Calculated properties

- the aqueous cleavage of the Si-H bond of SiF3-H by F⁻, 3 further explicit waters, etchant at 1 mol/L, associative path: ωB97M-V/SMD//B3LYP-D4 (remark: this method missed its lab check) Gibbs free energy of association of the separated reactants into the reactant complex at 25 °C 28.8 kJ/mol, G$_{rel}$ of the 1st intermediate (adduct, T = 25 °C, referenced to separated reactants) -34.6 kJ/mol, relative free energy of TS2 at 25 °C (Si-O bond formation, separated reactants taken as zero) -16.5 kJ/mol, second-intermediate free energy referenced to the free reactants (adduct, 25 °C) -21.4 kJ/mol, Gibbs energy of the third transition state relative to the separated reactants (Si-H breaks and 3 H transfers, 25 °C) 41.6 kJ/mol, Gibbs free energy of the product complex relative to the separated reactants at 25 °C -120.3 kJ/mol
- aqueous Si-Si cleavage reaction between HF and the SiH$_2$(OH)-SiH$_2$OH cluster model of silicon, 1 M etchant, 3 more waters treated explicitly, associative channel: DLPNO-CCSD(T)/CBS//B3LYP-D4 plus ωB97M-V/SMD solvation (remark: this method missed its lab check) Gibbs free energy of association of the separated reactants into the reactant complex at 25 °C 25.7 kJ/mol, activation free energy from the separated reactants to the first transition state (Si–F bond formation) at 25 °C 64.0 kJ/mol, G$_{rel}$ of the 1st intermediate (adduct, T = 25 °C, referenced to separated reactants) 58.2 kJ/mol, Gibbs free energy of TS2 (Si–Si bond cleavage) relative to the separated reactants at 25 °C 73.4 kJ/mol, ΔG of the second intermediate vs. separated reactants (bond broken, new group bound to the center, 25 °C) 58.5 kJ/mol, G$_{rel}$ of the 3rd TS (4 H transfers, T = 25 °C, separated reactants as reference) 73.8 kJ/mol
- H$_2$O$_2$-induced oxidation in water of the Si–Ge linkage in a SiH$_2$(GeH$_3$)–GeH$_3$ cluster representing SiGe, 3 more waters included explicitly, 1 mol dm⁻³ etchant, oxidation proceeds stepwise: PBE0-D3(BJ)/SMD//B3LYP-D4 (remark: this method missed its lab check) Gibbs free energy of association of the separated reactants into the reactant complex at 25 °C 29.3 kJ/mol, ΔG(INT) vs. separated reactants (adduct, 25 °C) 99.6 kJ/mol, G(TS2) − G(separated reactants) at 25 °C (TS2: Ge–O formation, Si–Ge and O–O cleavage, H transfer) 115.1 kJ/mol, Gibbs free energy of the product complex relative to the separated reactants at 25 °C -374.8 kJ/mol
- reaction in water in which HF, acting with H$_3$PO$_4$, cleaves the Si–O bond of a Si(OH)$_2$F-OSi(OH)$_3$ cluster used to model SiO$_2$, 3 more waters included explicitly, 1 mol dm⁻³ etchant with its components already associated, proceeds associatively: PBE0-D3(BJ)/SMD//B3LYP-D4 (remark: this method missed its lab check) Gibbs free energy of association of the separated reactants into the reactant complex at 25 °C 8.5 kJ/mol, Gibbs free energy of the first transition state (Si-F bond formation and H transfer) relative to the separated reactants at 25 °C 40.3 kJ/mol, G$_{rel}$ of the 1st intermediate (adduct, T = 25 °C, referenced to separated reactants) 20.9 kJ/mol, free energy of the hydrogen-transfer transition state TS2 with respect to the isolated reactants at 25 °C 40.2 kJ/mol, second-intermediate free energy referenced to the free reactants (adduct, 25 °C) 37.4 kJ/mol, Gibbs free energy of the product complex relative to the separated reactants at 25 °C 5.8 kJ/mol